{"formula": "Hf0.25Zr0.75O2:Y (Pca2₁, 12.5% cation-site substitution, 3.12% of O sites vacant for charge balance)", "case": "stress-free, one quasi-random Zr21Hf7Y4O62 cell, single domain, axis 1 the long one and 3 along the polarization as counted from fluorite", "xc": "HSE06", "remark": "not checked against measurements; a more distorted form of the stress-free polar phase is lower", "C11 [GPa]": 332, "C22 [GPa]": 387, "C33 [GPa]": 379, "C23 [GPa]": 131, "C13 [GPa]": 104, "C12 [GPa]": 134}